orthorhombic-I ZrO2 (Pbca): theory against experiment

Bulk modulus. Calculations give 227 GPa with r2SCAN+rVV10, 220 GPa with DFT (PBEsol) and 225 GPa with r2SCAN meta-GGA. Measurements give 220 GPa (high-pressure orthorhombic-I, powder, isothermal, zero-pressure value from 10-25 GPa data, derivative assumed 5, static compression) and 290 GPa (OI).